DFT results

crystal  space group  theory  frequency of the lowest Γ-point optical mode (negative values denote imaginary frequencies) [cm^-1]
LuIn3  Pm-3m  PET-OMat-S (machine-learned potential)  80.25
wurtzite ZnTe  -  GGA-PBEsol  39.11
Ge-IV  -  SevenNet-0 (machine-learned potential)  55.28
ZrOS  P2_13  GGA-PBEsol  138.2